With r²SCAN, we obtain for cleavage through a sheet of Ag on Cu sites in the (111) plane of Cu (Fm-3m) (9.04 Ag per nm² or 1 per 2 primitive cells of the plane, neutral cell, cut between atomic planes 2.06 Å apart) (remark: this method missed its lab check) a change in relaxed work of separation per Ag atom (bulk-to-surface segregation energy, negative if embrittling) of -0.50 eV and a relaxed (W$_{sep}$ − W$_{sep}$,pure)/W$_{sep}$,pure of -23.0 %.